DFT results

Mg3S2Se(010) in Cc, 6.1 Å thick by DFT-r2SCAN => ionization potential 6.16 eV
V5Ru2 in C2/m by BEEF-vdW => density of states within about 0.2 eV of the Fermi level 0.683 states/eV per atom
wurtzite-derived orthorhombic ZnSnN2(100) in Pna2_1, 8.8 Å thick by DFT-r2SCAN => surface energy 1.63 J/m2
Rh8Sn(100) in I4/mmm, 8.1 Å thick by DFT-HSE06 => work function 4.09 eV
In2Al3Sb5 in I-4m2, (100) surface, 6.7 Å film by DFT-r2SCAN => ionization potential 4.94 eV
IrRhIn2 in Fm-3m by DFT-HSE06 => calculated band gap 0.00 eV
ordered NiGe0.5Si0.5 in Pmc2_1 by DFT-PBEsol (remark: without LO-TO splitting) => highest zone-center phonon 382 cm-1
DyCuSi in P6_3/mmc by DFT-r2SCAN => density of states within about 0.2 eV of the Fermi level 1.415 states/eV per atom, spin polarisation near the Fermi level -71.94 %, largest spin moment on one atom 4.797 μB
Sc4Rh2CoPd in R-3m, (10-10) surface, 3.9 Å film by DFT-HSE06 => density of states within about 0.2 eV of the Fermi level 0.456 states/eV per atom
HfZrAl in P6_3/mmc by r2SCAN-L => volume 20.1 Å³/atom
SrPdAgSi2(100) in I-4m2, 8.7 Å thick by DFT-r2SCAN => density of states within about 0.2 eV of the Fermi level 0.517 states/eV per atom
Co2PdNi2 in R-3m by DFT-r2SCAN => volume 11.6 Å³/atom
LaNi2In(11-20) in R-3m, 8.8 Å thick by DFT-r2SCAN => mean distance to the nearest neighbour 2.569 Å, distance between the film's outermost nuclei 6.969 Å, shortest distance between two atoms 2.502 Å
CaZnGe in P6_3/mmc by DFT-HSE06 => calculated band gap 0.00 eV
Ti4CoNiAl5 in Pm by MS-PBEl => formation energy -0.44 eV/atom
BaRh2In9 in P6/mmm, Hg_{In} defect (10-fold site), 1/18 substitution by MS-B86bl => density of states within about 0.4 eV of the Fermi level 0.262 states/eV per atom
Ga2Al4P3As3 in Cm, Si substituting for P (site 3 of 3), 1 in 6 by DFT-HSE06 (remark: doubtful) => net spin moment of the cell 0.500 μB, largest spin moment on one atom 0.059 μB
Pt7Cu in Fm-3m, Ga_{Cu} defect, 1/4 substitution by DFT-PBEsol => density of states within about 0.4 eV of the Fermi level 1.075 states/eV per atom
Hf2V2C3(001) in C2/m, 5.0 Å thick by DFT-r2SCAN => work function 4.01 eV
L12 TiPd3 in Pm-3m, Sn substituting for Ti, 1 in 8 by mTASK (remark: doubtful: the average over energy may be far from the value at the Fermi level itself, and can even change the other way) => density of states within about 0.4 eV of the Fermi level 0.438 states/eV per atom
MoPt2(001) in Immm, 4.1 Å thick by DFT-r2SCAN => mean distance to the nearest neighbour 2.763 Å, distance between the film's outermost nuclei 2.785 Å, shortest distance between two atoms 2.763 Å
TiIrPt2 in P4/mmm, neutral Ti-on-Pt antisite, 32-atom cell by r2SCAN+SOC => density of states within about 0.4 eV of the Fermi level 0.510 states/eV per atom
Ca3RhGa3Ge2(10-10) in P-62m, 5.9 Å thick by BEEF-vdW (remark: doubtful: it includes the strain energy of another functional's geometry) => surface energy 0.90 J/m2
Mg2CdZn2Te5 in I-4m2, Sb_{Mg} defect, 1/6 substitution by BEEF-vdW => net spin moment of the cell 1 μB, largest spin moment on one atom 0.231 μB